Simulation summary

Calculations on Ce₃Si in Pm-3m with DFT (PBE) yield a ΔEf of -0.3 eV per atom.

With DFT (r2SCAN), we obtain for RhVO₄ in P-42₁m a ΔEf of -1.8 eV per atom.

Calculations on Sr₂CdP₂ in Cmc2₁ with hybrid DFT (HSE06) yield a ΔEf of -1.0 eV per atom.

Calculations on V₅O₆ in C2/m with DFT (r2SCAN) yield a ΔEf of -2.5 eV per atom.